Calculated properties

| compound | case | method | shortest Si–Cl bond length (central atom to ligand) [angstrom] | longest Si(center)–Cl(ligand) distance [angstrom] | Si-N internuclear distance [angstrom] | narrowest Cl–Si–Cl angle [°] | largest Cl–Si–Cl bond angle [°] | smallest chlorine–silicon–nitrogen angle [°] |
|---|---|---|---|---|---|---|---|---|
| gaseous SiCl3(NH2)⁻ | doublet, anion of: aminotrichlorosilane | ωB97X-D3(BJ) | 2.145 | 2.272 | 1.729 | 97 | 162 | 93 |